Task: estimate the r2SCAN+D3(BJ) result for VHfTaS6 in R-3, No. 148 (R-3 configuration, 100% heteroatomic pairs).
Answer: net magnetic moment 0.22 μB/atom